{"compound": "bare (110) face of tungsten", "system": "reaction Mo(cht)(CO)3 → C10H7MoO3* + H* (by C-H scission; Mo(cht)(CO)3 = tricarbonyl(cycloheptatriene)molybdenum) at a full inhibitor layer of 3-hexyne (bound by hexyne → C6H9* + ½ H2; 3.4 per nm²), 1.48 nm² cell", "method": "optB88-vdW//r²SCAN+rVV10", "remark": "not checked against measurements; the top may be a constrained point on the way into the layer", "TS energy relative to separated reactants [eV]": 2.53}